DFT results

compound	symmetry	system	functional	result	measured
Fe3MoO6	R3, no. 146	-	r²SCAN+U	E_form -1.8 eV per atom	-
Sr2N3	P1, no. 1	-	DFT-r2SCAN	maximum on-site magnetic moment 0.28 Bohr magnetons; saturation magnetisation μ_0M_s 0.00 T; magnetic energy difference ΔE = E_other − EFM (lowest-energy other order) -12 meV per magnetic atom	-
Cu2PdO3	Ama2	-	DFT-r2SCAN	calculated band-gap energy 0.7 eV	-
Na2NiF5	C2/c, no. 15	-	r²SCAN+U	calculated band-gap energy 1.9 eV	-
SrIr2P2	P3221	-	DFT-HSE06	calculated smallest direct gap 0.62 eV	-
TiFeAs	P-62m, no. 189	double counting: fixed, kelvin: 600	PBEsol+DMFT at 600 K with a fixed double counting, paramagnetic	paramagnetic DMFT band gap 0.0 eV; mass enhancement m*/m from DFT+DMFT 2.9; γ per formula unit (DMFT) 46.0 mJ/(mol K²); maximum persistent local magnetic moment along one axis in the paramagnetic state (DMFT) 1.2 Bohr magnetons; largest instantaneous local magnetic moment along one axis from DMFT 1.99 Bohr magnetons	-
FeSc2O5H	P-3m1, no. 164	-	r²SCAN+rVV10	calculated smallest direct gap 1.52 eV	-
Tl2HgCd2Te4	C2/c, no. 15	-	r²SCAN+rVV10	mass density 7.66 g/cm3; crystal binding energy relative to isolated atoms 2.38 eV per atom	-
CaFe11O16	Pm, no. 6	-	r²SCAN+U	maximum on-site magnetic moment 3.99 Bohr magnetons; saturation magnetisation μ_0M_s 0.96 T; magnetic energy difference ΔE = E_other − EFM (lowest-energy other order) -108 meV per magnetic atom	-
InI	Cmcm, no. 63	-	DFT-PBE	net spin moment 0.0 Bohr magnetons per atom	-
NiVN	P3m1, no. 156	-	DFT-r2SCAN	mass density 7.20 g/cm3; decomposition energy (negative if stable) 245 meV/atom; crystal binding energy relative to isolated atoms 5.36 eV per atom; density of states at the Fermi energy 0.62 per eV per atom	-
K2Ag2Cr3O11	P1, no. 1	no spin	r²SCAN+U	V/N 16 A^3/atom	-
LaPtAu	P4/nmm, no. 129	-	r²SCAN+rVV10	incompressibility 107 GPa	-
Li3Mn2Cu2P3	I4mm, no. 107	-	DFT-r2SCAN	mass density 4.14 g/cm3; decomposition energy (negative if stable) 76 meV/atom; crystal binding energy relative to isolated atoms 3.45 eV per atom	-
SrP2O6	C2221, no. 20	-	DFT-r2SCAN	E_form -2.7 eV per atom	SrP2O6 (phase not stated): formation enthalpy = -587.5 kcal/mol (derived from vapour pressure data, Knudsen effusion)
NbSeI	F-43m, no. 216	-	optB86b-vdW	mass density 6.31 g/cm3; decomposition energy (negative if stable) 8 meV/atom	-
MoSbTe2	P-3m1, no. 164	compare: mixture	BEEF-vdW	formation energy calculated with the BEEF-vdW functional -0.087 eV per atom; Bayesian error estimate for the energy of formation (BEEF-vdW) 0.107 eV per atom; ensemble error estimate for the energy with respect to the mixture of competing phases 15 meV/atom; fraction of the ensemble in which it is lower in energy than the mixture of competing phases 0.0 %	-
CdGa4As4S	R3m, no. 160	-	DFT-r2SCAN	E_form -0.5 eV per atom	-
CaFe3Co2	P6/mmm, no. 191	-	DFT-r2SCAN	net spin moment 1.9 Bohr magnetons per atom	-
Sr3CrSbO7	I4mm, no. 107	-	r²SCAN+U	net spin moment 0.0 Bohr magnetons per atom	-
K2PtP2	Cmcm, no. 63	-	DFT-r2SCAN	E_form -0.4 eV per atom	-
EuPt3In2	P6/mmm, no. 191	-	DFT-PBE	V/N 21 A^3/atom	-
La2YNi3Sn3	C2/m	-	DFT-r2SCAN	V/N 22 A^3/atom	-
Ba2Co2O5	Pmn21, no. 31	-	r²SCAN+U	calculated band-gap energy 2.0 eV	-